{"formula": "GeS₄", "sg": "P2₁", "xc": "r2SCAN+rVV10", "ρ [g/cm^3]": 2.72, "energy relative to competing phases [meV/atom]": 31, "atomization energy per atom [eV per atom]": 3.48}
{"formula": "Zr₂PtSb₄", "sg": "P2₁/m", "xc": "r2SCAN+rVV10", "ρ [g/cm^3]": 8.72, "energy relative to competing phases [meV/atom]": 218, "atomization energy per atom [eV per atom]": 4.72, "total DOS at the Fermi energy [per eV per atom]": 0.48}
{"formula": "TlPd₂TiO₅", "sg": "Pmmm", "xc": "r²SCAN", "ρ [g/cm^3]": 7.83, "atomization energy per atom [eV per atom]": 4.74, "total DOS at the Fermi energy [per eV per atom]": 0.212}
{"formula": "Y2Zn2O5", "sg": "P21/c", "xc": "r²SCAN", "ρ [g/cm^3]": 5.31, "energy relative to competing phases [meV/atom]": 73, "atomization energy per atom [eV per atom]": 5.63}